When TiRe in contact with InAlAs2(001) is calculated with DFT (r2SCAN), the interfacial energy γ is 0.30 J/m².
We ran DFT (r2SCAN) on TiSi2 on β-Ga2O3(-201) and found that its interfacial energy γ is -1.26 J/m².
When PdAs2 on 6H-SiC(0001) is calculated with DFT (r2SCAN), the interfacial energy γ is 1.62 J/m².
We ran DFT (r2SCAN) on YSi in contact with Si(111), with Al segregation and found that its interfacial energy γ is 0.82 J/m².
We ran DFT (r2SCAN) on Tl on CdTe(110) and found that its interfacial energy γ is 0.11 J/m².
We ran DFT (r2SCAN) on Na in contact with Si(110) and found that its interfacial energy γ is 0.45 J/m².
We ran DFT (r2SCAN) on Pd2B in contact with 6H-SiC(000-1) and found that its interfacial energy γ is 1.23 J/m².
We ran DFT (r2SCAN) on Mo3Si in contact with ZnTe(110) and found that its interfacial energy γ is 1.90 J/m².
We ran DFT (r2SCAN) on ScRu in contact with c-BN(110) and found that its interfacial energy γ is 2.78 J/m².
We ran DFT (r2SCAN) on Hf3Rh5 in contact with InAlAs2(001) and found that its interfacial energy γ is 0.79 J/m².
When TiC in contact with Si(111) is calculated with DFT (r2SCAN), the interfacial energy γ is 1.18 J/m².
We ran DFT (r2SCAN) on Ta5Sb4 in contact with Ge(110) and found that its interfacial energy γ is 1.12 J/m².
We ran DFT (r2SCAN) on ScCo in contact with β-Ga2O3(001) and found that its interfacial energy γ is -2.75 J/m².
When TiSi in contact with Si(110), with Bi segregation is calculated with DFT (r2SCAN), the interfacial energy γ is 1.42 J/m².
When ZrH in contact with AlP(001) is calculated with DFT (r2SCAN), the interfacial energy γ is -0.38 J/m².
We ran DFT (r2SCAN) on PtSn4 in contact with AlN(0001) and found that its interfacial energy γ is 1.82 J/m².
When Sc2Sb in contact with H-terminated diamond(110) is calculated with DFT (r2SCAN), the interfacial energy γ is -0.40 J/m².
When NiSi2 in contact with In2AsP(110) is calculated with DFT (r2SCAN), the interfacial energy γ is 0.96 J/m².
When Ti3Ga in contact with 3C-SiC(001) is calculated with DFT (r2SCAN), the interfacial energy γ is 1.82 J/m².
When W in contact with AlAs(110) is calculated with DFT (r2SCAN), the interfacial energy γ is 2.01 J/m².
We ran DFT (r2SCAN) on AuCu in contact with β-Ga2O3(001) and found that its interfacial energy γ is 1.79 J/m².
When TiZn3 in contact with AlN(000-1) is calculated with DFT (r2SCAN), the interfacial energy γ is 1.74 J/m².
When TiCu2Al in contact with InAlAs2(001) is calculated with DFT (r2SCAN), the interfacial energy γ is 0.80 J/m².
We ran DFT (r2SCAN) on ScP in contact with AlSb(001) and found that its interfacial energy γ is 0.86 J/m².